{"formula": "Zr4PtCu intermetallic", "sg": "I422, tetragonal", "xc": "r2SCAN, with the LDA for the positron", "bulk positron lifetime [ps]": 147}
{"formula": "InGa2N3 (indium gallium nitride)", "sg": "Cmc21, orthorhombic", "xc": "r2SCAN, with the LDA for the positron", "bulk positron lifetime [ps]": 158}
{"formula": "BaHfN2 (barium hafnium nitride)", "sg": "P4/nmm, tetragonal", "xc": "r2SCAN, with the LDA for the positron", "remark": "may be too short", "bulk positron lifetime [ps]": 163}
{"formula": "TaVW intermetallic", "sg": "Imma, orthorhombic", "xc": "r2SCAN, with the LDA for the positron", "bulk positron lifetime [ps]": 113}